DFT results

When interstitial B at the coincidence interface of C54 TiSi2(001) with Ta-terminated WC-type TaN(0001) (one solute per 1.38 nm² of interface, 7:19 surface-cell match, rotation angle 4.2°, TaN under -1.2% and -1.8% in-plane strain, a shortest, c longest) is calculated with GGA-PBEsol (remark: not checked against measurements; an idealized interface, with no sites tried inside the TaN), the segregation energy from an interstitial site in bulk TiSi2 (negative if bound) (most stable site) is -1.03 eV.

We ran RPBE on C in an interstitial position at the (113) twin GB of C54 TiSi2 (0.72 nm² of boundary area per solute atom, cell axes in order of increasing length a, b, c) (remark: not checked against measurements) and found that its segregation energy from an interstitial site in bulk TiSi2 (negative if bound) (most stable site) is -1.78 eV.

When interstitial N at the coincidence interface of C54 TiSi2(001) with Si-terminated 3C-SiC(111) (one solute per 0.59 nm² of interface, 3:7 surface-cell match, rotation angle 10.7°, SiC under 1.6% and 1% in-plane strain, a shortest, c longest) is calculated with r²SCAN (remark: not checked against measurements; an idealized interface, with no sites tried inside the SiC), the segregation energy from an interstitial site in bulk TiSi2 (negative if bound) (most stable site) is -2.58 eV.

When interstitial N at the coherent interface of C54 TiSi2(001) with O-terminated α-quartz SiO2(0001) (one solute per 0.59 nm² of interface, 1:1 surface-cell match, rotation angle 0.1°, SiO2 under -2.9% and -3.4% in-plane strain, a shortest, c longest) is calculated with GGA-PBEsol (remark: not checked against measurements; an idealized interface, with no sites tried inside the SiO2), the segregation energy from an interstitial site in bulk TiSi2 (negative if bound) (most stable site) is -2.10 eV.

We ran r²SCAN on interstitial C at the coincidence interface of C54 TiSi2(001) with Ti-terminated TiN(111) (most stable interstitial site, one solute atom per 1.38 nm², matched at 7:19 surface cells, rotated by 4.2°, TiN strained by -3.1% and -3.6%, with a the shortest axis and c the longest) (remark: not checked against measurements; an idealized interface, with no sites tried inside the TiN; may not be fully relaxed; the host has moments that may be an artifact; the interface was relaxed in a higher electronic state) and found that its segregation energy from an interstitial site in bulk TiSi2 (negative if bound) is -2.46 eV.

We ran RPBE+D4 on interstitial B at the coincidence interface of C54 TiSi2(001) with two sheets of graphene (one solute atom per 0.59 nm², matched at 1:4 surface cells, rotated by 0.1°, graphene strained by -2.8% and -3.4%, with a the shortest axis and c the longest) (remark: not checked against measurements; an idealized interface, with no sites tried inside the graphene) and found that its segregation energy from an interstitial site in bulk TiSi2 (negative if bound) (most stable site) is 0.09 eV.

When interstitial O at the coincidence interface of C54 TiSi2(001) with Ru(0001) (solute coverage of one atom per 0.79 nm², 1 surface cells matched to 3, twisted by 29.9°, Ru under 2% and 1.4% strain, shortest axis taken as a and longest as c) is calculated with r²SCAN (remark: not checked against measurements; an idealized interface, with no sites tried inside the Ru), the segregation energy from an interstitial site in bulk TiSi2 (negative if bound) (most stable site) is -0.56 eV.

When interstitial H at the coincidence interface of C54 TiSi2(001) with bcc Ta(110) (solute coverage of one atom per 1.18 nm², 6 surface cells matched to 15, twisted by 10.7°, Ta under 1.6% and 0.2% strain, shortest axis taken as a and longest as c) is calculated with RPBE (remark: not checked against measurements; an idealized interface, with no sites tried inside the Ta), the segregation energy from an interstitial site in bulk TiSi2 (negative if bound) (most stable site) is -0.89 eV.